Simulation summary

[DFT-PBEsol] Ta3Al5 in P4/mmm (remark: doubtful): density of states within about 0.2 eV of the Fermi level = 0.426 states/eV per atom
[rev-vdW-DF2] NbMoO₅ in Amm2: density of states within about 0.2 eV of the Fermi level = 0.305 states/eV per atom, spin polarisation near the Fermi level = -0.18 %, largest spin moment on one atom = 0.423 μB
[DFT-PBEsol] Ta₃V₃GaGe in R3, at 20 GPa: density of states within about 0.2 eV of the Fermi level = 1.425 states/eV per atom
[r2SCAN+SOC] ThCr2Si2-type BaFe₂As₂, +1.6% uniaxial strain along [001]: density of states within about 0.2 eV of the Fermi level = 0.615 states/eV per atom
[DFT-PBEsol] AuCdGe₈ in Cmmm (remark: doubtful): density of states within about 0.2 eV of the Fermi level = 0.360 states/eV per atom
[WC] FeCoPtNi in Pmmm: density of states within about 0.2 eV of the Fermi level = 0.701 states/eV per atom, spin polarisation near the Fermi level = -37.50 %, largest spin moment on one atom = 2.855 μB
[DFT-PBE] BaSrTi₂Se₆ in P4/mmm (remark: doubtful): density of states within about 0.2 eV of the Fermi level = 0.336 states/eV per atom
[DFT-PBEsol] Ag₃Cu₃Sn₂ in Pmm2, -3% biaxial strain in the (001) plane (remark: doubtful: the k-mesh, or the interpolation on it, may be too coarse): density of states within about 0.2 eV of the Fermi level = 0.270 states/eV per atom